Calculated properties

Li2TaSbO6 in R3, Ti at the Ta position (Ti_Ta), on 1 of 4 sublattice sites | DFT (LDA) | calculated largest eigenvalue gap in the neighborhood of the Fermi level 2.984 eV | calculated HOMO-LUMO gap 0.000 eV